First-principles data

Formula, Space group, Theory, Calculated band gap [eV], measured
NaTl3Cu4Te2O12, "C2/m, monoclinic", r2SCAN+U, 1.83, -
C4H8N2O5, "Pnma, orthorhombic", HSE, 5.61, -
RbMnP2O7, "P2_1/c, monoclinic", r2SCAN+U, 1.52, -
BaGaAsF, "P4/nmm, tetragonal", HSE, 0.00, -
K3CrW2O9, "P-3m1, trigonal", HSE, 3.21, -
BaHfOS2, "P4/mmm, tetragonal", HSE, 2.03, -
LaBiOSe2, "P4/nmm, tetragonal", GW (G0W0 from r2SCAN), 1.18, -
gallium(III) selenide (Ga2Se3), "I4_1md, tetragonal", GW (G0W0 from r2SCAN), 3.33, "Ga2Se3 (β, Cc): band gap = 1.98 eV (300 K, indirect, optical absorption)"
BiPtS, "P2_13, cubic", HSE, 0.00, -
TlCaF5, "C2/c, monoclinic", r²SCAN, 4.04, -
C12H12Cl2GaN, "P2_1, monoclinic", HSE, 3.92, -
MgNbOsGa, "F-43m, cubic", r²SCAN, 0.58, -
Rb2B4O5(OH)4·H2O, "P-1, triclinic", HSE, 6.95, -
Y6ZnSb2, "P-62m, hexagonal", r2SCAN+rVV10, 0.00, -
Ag2PdF5, C2/c, HSE, 2.74, -
K2PdO3, "P6_3/mcm, hexagonal", HSE, 3.36, -
K2Ba3Br8, "Cmmm, orthorhombic", r2SCAN+rVV10, 4.43, -
GeSbS, "C2/m, monoclinic", r2SCAN+rVV10, 0.00, -
TlNpBr5, "C2/c, monoclinic", HSE, 2.52, -
AgScS2, "P-3m1, trigonal", HSE, 1.93, -
Ni3Rh3Se8, "R-3m, rhombohedral", HSE, 0.00, -
FrAuS2, Cmcm, HSE, 2.06, -
Ge3BrCl5, "C2/m, monoclinic", r2SCAN+rVV10, 2.07, -
C13H11Cl2NO2S, "P-1, triclinic", HSE, 4.27, -
Li2MgZrO4, "I-4m2, tetragonal", r²SCAN, 3.68, -
C10H14N8O2, "P-1, triclinic", HSE, 2.24, -
Ta3Se4S2, "P3m1, trigonal", HSE, 0.00, -
C9H7FO, P-1, HSE, 4.28, -
ScRh6GeP3, "P-6, hexagonal", r²SCAN, 0.00, -
TlAlP2O7, "P2_1/c, monoclinic", r²SCAN, 5.10, -
LaGeTeO6, "P312, trigonal", HSE, 0.47, -
Bi2SeI, "R-3m, rhombohedral", HSE, 0.00, -